Simulation summary

- Sc5ZrC4 (scandium zirconium carbide) [C2/m]: r²SCAN ρ_calc 3.85 g/cm^3, formation energy with respect to competing phases 20 meV atom⁻¹, cohesive energy Ec 6.29 eV per atom, electronic DOS g(EF) 0.21 per eV per atom